Computed values

With PBEsol+DMFT, we obtain for Ca substituting for Cu in T′-La2CuO4 (space group I4/mmm) (1 in 5) a largest lasting moment of a d shell in the paramagnet of 0.136 μB and a largest instantaneous moment of a d shell of 0.757 μB.
With LAK, we obtain for the point defect V_Li^0 in LiPd2 (space group Fd-3m, no. 227) (24-atom cell) a density of states within about 0.4 eV of the Fermi level of 0.490 states/eV per atom.
With WC, we obtain for V2Al3 (space group P4132, no. 213) a calculated band gap of 0.00 eV.
With WC, we obtain for In3AlGa2N5As (space group Cm) a density of states within about 0.4 eV of the Fermi level of 0.083 states/eV per atom.